| formula | space group | case | method | remark | formation energy from the elements [eV/atom] | expt. |
|---|---|---|---|---|---|---|
| ZrN | F-43m | - | PET-OMat-S (machine-learned potential) | - | -1.5 | ZrN (Fm-3m): formation enthalpy -87 kcal/mol (298 K) |
| NaCuTaNbO6 | R3 | - | r2SCAN+rVV10 | - | -2.5 | - |
| CSiTa₂ | R3̄m, #166 | - | LDA | doubtful: it includes the strain energy of another functional's geometry | -0.4 | - |
| ordered Zn₃As₁.₅P₀.₅ | R3̄m, #166 | - | PET-MAD-S 1.6 (machine-learned potential) | - | -0.1 | - |
| AgF₂H | R3̄m, #166 | - | RPBE | - | -1.4 | - |
| Te₄TiW | Cm, #8 | - | LDA | doubtful: it includes the strain energy of another functional's geometry | -0.3 | - |
| CdPbSSe | Pmm2, #25 | - | r2SCAN | - | -0.6 | - |
| Ge₂S₅Sc₂ | P3̄m1, #164 | - | LDA | - | -1.3 | - |
| ReSSe | - | 2D form | PBEsol | - | -0.3 | - |
| C₆NbTa₄Ti | P3m1, #156 | - | PBEsol | - | -0.7 | - |
| C₃GeSi₂ | P3m1, #156 | - | optB88-vdW | doubtful: it includes the strain energy of another functional's geometry | 0.6 | - |
| AlMn₂W | Fm3̄m, #225 | - | PBE | - | -0.2 | - |
| GaPTi | P6̄2m, #189 | - | PBEsol | - | -0.5 | - |
| MnFe3Pt2Pd2 | Pmmm | - | LDA | doubtful: it includes the strain energy of another functional's geometry | 0.0 | - |
| Co₃GeIrSi₃ | R3, #146 | - | PBEsol | - | -0.6 | - |
| MgSi₂ | P3̄m1, #164 | - | PBEsol | - | 0.0 | - |
| SnSTe | P-6m2 | - | PBE+D3(BJ) | - | -0.1 | - |
| NiTi₂ | Fm3̄m, #225 | - | PBEsol | - | 0.1 | NiTi2 (Fd-3m): formation enthalpy -83.68 kJ/mol (298 K) |
| AsClCuSc | R3m, #160 | - | r2SCAN+D3(BJ)-ATM | doubtful: it includes the strain energy of another functional's geometry | -0.8 | - |
| BiCsSeTe | Pmm2, #25 | - | LAK | doubtful: it includes the strain energy of another functional's geometry | -0.6 | - |
| ordered PdGe₀.₂₅Si₀.₇₅ | R3, #146 | - | SevenNet-0 (machine-learned potential) | - | -0.5 | - |
| ordered Mn₃Al₀.₅In₀.₅ | Pm3̄, #200 | - | PBEsol | doubtful: it includes the strain energy of another functional's geometry | 0.2 | - |
| GaInLa₂O₆ | R3̄, #148 | - | PBE | doubtful: it includes the strain energy of another functional's geometry | -2.5 | - |
| zinc-blende AlN | - | - | PBEsol | - | -1.5 | AlN (hexagonal, P63mc): formation enthalpy -318.6 kJ/mol, or -1.651 eV/atom |
| IrPdSi₂ | Pmm2, #25 | - | PBEsol | - | -0.6 | - |
| Ba₂O₆RuTi | P4/mmm, #123 | - | MACE-MPA-0 (machine-learned potential) | - | -2.5 | - |
| Bi₂MgO₆Sn | P4/mmm, #123 | - | PBEsol+D3(BJ) | doubtful: it includes the strain energy of another functional's geometry | -1.5 | - |
| Bi₃Cu₃Sn₂ | P4mm, #99 | - | RPBE | doubtful: it includes the strain energy of another functional's geometry | 0.3 | - |
| ordered Ge₀.₅Si₀.₅O₂ | P1, #1 | ordering with P1 symmetry, 50% of pairs unlike | MACE-MPA-0 (machine-learned potential) | - | -2.4 | - |
| ordered Ta₀.₅Nb₀.₅P | Pmm2, #25 | - | PBE | doubtful: it includes the strain energy of another functional's geometry | -1.0 | - |
| Pt3NiGe2Si2 | Pm | - | PBE | - | -0.5 | - |
| ordered Sn₀.₅Si₀.₅Se₂ | Cmmm, #65 | - | rSCAN | doubtful: it includes the strain energy of another functional's geometry | -0.1 | - |